{"formula": "SiO₂(101) (α-cristobalite, 4.9 single silanols/nm²)", "case": "band of the bend of NH bonded to Mo and N (mixed with the rock of NH2 bonded to N; the higher in wavenumber of 2 such; one mode per cell) at the reacting site after the step O-MoCl4* + N2H4 → O-MoCl3(NHNH2)* + HCl (earlier: MoCl5 binds at O-H and loses Cl as HCl), 1.6 nm² supercell", "xc": "DFT-PBEsol", "remark": "such values missed their lab check in r2SCAN+rVV10; the product may have lower forms", "ω_harm [cm-1]": 1425}